First-principles data

CoMg4O5 [Immm] / PBE / energy of formation -2.3 eV per atom